Simulation summary

compound; space group; functional; cell volume per atom [Å³/atom]
tetragonal Na₂ScBiSb; P4/nmm; PET-OMAD-S (machine-learned potential); 30.0